[HISS] CuFSSr(100) slab (P4/nmm), thickness t = 13.6 Å: electron affinity (EA) = 1.66 eV